Computed values

cubic Sr<sub>2</sub>LaIn intermetallic in No. 225 | DFT (LDA) (remark: doubtful: it includes the strain energy of another functional's geometry) | enthalpy of mixing ΔH<sub>mix</sub> from the Fm-3m end members Sr<sub>3</sub>In and La<sub>3</sub>In: 195.4 meV per atom